Mg3NbIr4 (I41/amd, no. 141) | DFT-r2SCAN | volume: 15.0 Å3/atom
B6NP4As (P3m1, no. 156), under 2.5 GPa pressure | DFT-r2SCAN | volume: 10.9 Å3/atom